Computed values

DFT-PBEsol predicts that BiFe2Sr2AsN (Cm) has a volume of 20.2 Å³ per atom.